DFT results

monoclinic Y2AlVO6 (space group P21/c) by r2SCAN+U shifted to the HSE06 gap => RI at 589 nm (vibration direction 9° from a) 2.01, index of refraction at 589 nm almost perpendicular to the ab-plane 2.02, RI at 589 nm (along b) 2.03
rhombohedral Cs2Pb(SeO3)2 (space group R-3m) by r²SCAN => valence-band hole effective mass within the ab plane 2.4 m₀, hole mass parallel to the c-axis 35 m₀
monoclinic Na2MnIr2S6 (space group C2/m) by r²SCAN => magnitude of the Mn quadrupole coupling constant 17.3 MHz, highest nuclear quadrupole resonance frequency of manganese 4.68 MHz
tetragonal Sr2Pd4Bi3Sb (space group P-4m2) by r2SCAN+rVV10 => formation energy per atom -0.67 eV/atom
monoclinic C4H4O4 (space group P21/c) by r2SCAN+rVV10 => ⟨V_Bader⟩(C) 7.9 Å³, ⟨V_Bader⟩(H) 3.3 Å³, ⟨V_Bader⟩(O) 15.9 Å³
orthorhombic PmAcS3 (space group Pnma) by r2SCAN+rVV10 => V/N 25.4 Å^3/atom
monoclinic C14H12FNO2 (space group Pc) by r2SCAN+rVV10 => d_NN(H–O) 1.01 Å, d_NN(C–H) 1.08 Å, d_NN(C–N) 1.29 Å, d_NN(C–O) 1.34 Å, d_NN(C–F) 1.35 Å, distance between nearest carbon atoms 1.37 Å
monoclinic V9O22 (space group P21) by r2SCAN+U => fully spin-polarised energy range at the top of the valence band 1.42 eV, absolute difference between majority- and minority-spin CBM energies 0.05 eV
Y2IrPd (space group P4/mmm) by r²SCAN => V/N 20.7 Å^3/atom
tetragonal Ni12InSb3 (space group P4/mmm) by r²SCAN => Ni 3d electron count per atom (filled states) 8.9, E_F-referenced center of mass of the occupied Ni 3d partial DOS -1.97 eV, In 5s electron count per atom (filled states) 1.3, E_F-referenced center of mass of the occupied In 5s partial DOS -6.81 eV, In 5p electron count per atom (filled states) 2.5, E_F-referenced center of mass of the occupied In 5p partial DOS -4.14 eV
hexagonal PtV4S8 (space group P63/mmc) by r²SCAN => largest sphere-integrated spin magnetisation 0.70 μ_B
orthorhombic Sr2TaN3 (space group Cmcm) by r²SCAN => Bader partial charge averaged over Sr sites 1.47 e, Bader partial charge averaged over Ta sites 2.40 e, Bader partial charge averaged over N sites -1.78 e
C12H14CoN4O6 (space group P-1) by r2SCAN+rVV10 => electric field gradient V_zz at Co -19.6 ×10²¹ V/m², quadrupole asymmetry parameter for cobalt 0.26, magnitude of the Co quadrupole coupling constant 199 MHz, highest nuclear quadrupole resonance frequency of cobalt 42.4 MHz
trigonal ordered W0.5Mo0.5Te0.5Se0.5S (space group P3m1) by r2SCAN+rVV10 => Te 5p electron count per atom (filled states) 4.1, E_F-referenced center of mass of the occupied Te 5p partial DOS -3.64 eV, Se 4p electron count per atom (filled states) 4.2, E_F-referenced center of mass of the occupied Se 4p partial DOS -3.91 eV, S 3p electron count per atom (filled states) 4.3, E_F-referenced center of mass of the occupied S 3p partial DOS -4.69 eV
cubic Sc12Co6Sb (space group Im-3) by r²SCAN => theoretical E_gap with SO coupling 0.00 eV
tetragonal Y5Ir4In (space group P4/mmm) by r²SCAN => lightness (L*) 74, CIE 1976 a* coordinate 6, yellowness (b*) 8, CIELAB chroma C* 10
monoclinic USe2Br2 (space group C2/m) by r2SCAN+rVV10 => m* of holes at 3° from the normal to (100) 47 m₀
trigonal KNaPdF6 (space group P312) by r2SCAN shifted to the HSE06 gap => long-wavelength refractive index 1.52, electronic contribution to the dielectric constant 2.31, n at 589 nm 1.54, long-wavelength Δn 0.017, optical birefringence at 589 nm 0.018, Abbe's number 33
tetragonal CuMnGaTe4 (space group P4122) by r2SCAN+rVV10 => d_NN(Cu–Te) 2.54 Å, d_NN(Mn–Te) 2.71 Å, d_NN(Ga–Te) 2.78 Å
orthorhombic CeAgPa2O8 (space group F222) by r2SCAN shifted to the HSE06 gap => index of refraction for a-polarized light (589 nm) 4.18, RI at 589 nm (along b) 2.67, refractive index at 589 nm for light polarized along c 2.74
tetragonal MgRh2Ga (space group P4/mmm) by r²SCAN => electric field gradient V_zz at Ga 2.96 ×10²¹ V/m², quadrupole asymmetry parameter for gallium 0.00, magnitude of the Ga quadrupole coupling constant 12.2 MHz, highest nuclear quadrupole resonance frequency of gallium 6.11 MHz
1:2 ordered perovskite Ca3MgNb2O9 by r²SCAN => formation energy per atom -3.22 eV/atom
monoclinic AgIrBr4 (space group C2/m) by r2SCAN+rVV10 => CBM effective mass 1.30 m₀
orthorhombic SrMg2Pd (space group Cmcm) by r²SCAN => Pd 4d electron count per atom (filled states) 9.7, E_F-referenced center of mass of the occupied Pd 4d partial DOS -3.10 eV
Ti3PS3 (space group I4132) by r²SCAN => real part of the dielectric function at 633 nm 2.7, imaginary permittivity ε″ at 633 nm 10
rhombohedral K3Np3HfS8 (space group R-3m) by r2SCAN+rVV10 => Bader partial charge averaged over K sites 0.81 e, Bader partial charge averaged over Np sites 1.88 e, Bader partial charge averaged over Hf sites 2.25 e, Bader partial charge averaged over S sites -1.29 e
rhombohedral magnesium sulphide (MgS) (space group R3m) by r²SCAN => elastic stiffness C11 90.9 GPa, elastic stiffness C12 49.6 GPa, elastic stiffness C13 41.4 GPa, elastic stiffness C33 92.0 GPa, elastic stiffness C44 19.5 GPa, elastic stiffness C14 -2.6 GPa
cubic MgHfNiPt (space group F-43m) by r²SCAN => lightness (L*) 69, CIE 1976 a* coordinate 6, yellowness (b*) 0.00, CIELAB chroma C* 6
rhombohedral La2CuRhO6 (space group R-3) by r2SCAN shifted to the HSE06 gap => theoretical blueshift of the absorption onset from the bandgap 0.24 eV, energy at which direct absorption first reaches 10 per micrometre 1.10 eV, optical absorption coefficient for vertical transitions at a wavelength of 589 nm 37 per μm, η_max of an ideal 0.5 μm thick solar cell (direct transitions only) 21.1 %
WNi5Ir4 (space group P-1), 193Ir Mössbauer spectrum by r²SCAN => average Mössbauer isomer shift (IS) referenced to iridium metal 0.76 mm/s
orthorhombic Ca3Au9In2 (space group Immm) by r²SCAN => resistivity–mean free path product along the worst axis 22.7 ×10⁻¹⁶ Ω m²
tetragonal ScRhAl5 (space group P4/mmm) by r²SCAN => real part of the dielectric function at 633 nm 2.5, imaginary permittivity ε″ at 633 nm 22